Simulation summary

## Ga2PdRhSc4 (R-3m), neutral Rh vacancy (V_Rh), 32-atom cell
HISS results
density of states N(E) averaged over approximately EF ± 0.4 eV: 0.403 states/eV per atom

## Ca5Ag (C2/m), neutral Ag vacancy, 36-atom cell
DFT-r2SCAN results
density of states N(E) averaged over approximately EF ± 0.4 eV: 1.029 states/eV per atom

## HfMn4Ga (F-43m), Ge substituting for Ga, 1 in 4
MS-PBEl results
remark: doubtful: the result may owe much to the strain of another method's geometry
density of states N(E) averaged over approximately EF ± 0.4 eV: 1.171 states/eV per atom
degree of spin polarisation around EF: -1.91 %
total magnetic moment per cell: 30.97 μ_B
max. atomic spin moment ms: 2.192 μ_B

## WTaS2Se2 (P3m1)
r²SCAN+rVV10 results
density of states N(E) averaged over approximately EF ± 0.4 eV: 0.347 states/eV per atom

## TiV3B4 (Cm)
DFT-PBEsol results
remark: doubtful: it relaxed to a cell whose proportions differ from the given one's by over 8%
density of states N(E) averaged over approximately EF ± 0.4 eV: 0.343 states/eV per atom
ΔE_mix vs. Cmcm VB and Cmcm TiB: 1.340 meV atom⁻¹

## MoAlN2 (P3m1), C substituting for N (next to 3 Al and 1 Mo), 12.5% C
rev-vdW-DF2 results
density of states N(E) averaged over approximately EF ± 0.4 eV: 0.595 states/eV per atom

## Pt3RuZr2Si4 (P-4m2), substitutional Sc impurity at the Zr site (Sc_Zr), 1 in 8
HSE03 results
density of states N(E) averaged over approximately EF ± 0.4 eV: 0.303 states/eV per atom

## NiZr4C3 (P63/mmc)
DFT-r2SCAN results
density of states N(E) averaged over approximately EF ± 0.4 eV: 0.304 states/eV per atom

## In2Cu9Sc (C2/m), neutral H interstitial (H_i), 36-atom cell
DFT-HSE06 results
density of states N(E) averaged over approximately EF ± 0.4 eV: 0.359 states/eV per atom

## Al4Co2Sc3 (P-6), substitutional Zn impurity at the Al site (Zn_Al) (8-fold site), 1 in 12
DFT-r2SCAN results
density of states N(E) averaged over approximately EF ± 0.4 eV: 0.535 states/eV per atom
degree of spin polarisation around EF: -7.85 %
total magnetic moment per cell: 1.619 μ_B
max. atomic spin moment ms: 0.756 μ_B

## BiNi2SbAsP (P21)
MS-PBEl results
density of states N(E) averaged over approximately EF ± 0.4 eV: 0.388 states/eV per atom

## Co2AgS4 (I41/amd), Se substituting for S, 1 in 16
DFT-r2SCAN results
density of states N(E) averaged over approximately EF ± 0.4 eV: 0.488 states/eV per atom